DFT results

* Ru solute at the Σ5 (310)[001] STGB in bcc W, substituting for W, 3.15 solute atoms per nm²: r²SCAN smallest distance between an ruthenium atom and any tungsten atom 2.50 angstrom, Bader charge on the ruthenium solute -0.76 e, grain boundary expansion relative to the clean boundary, measured along the boundary normal -0.06 angstrom